First-principles data

tetragonal TiWC2 in P4/mmm, #123
functional: DFT (r2SCAN)
shear modulus: 228 GPa
Young's modulus: 557 GPa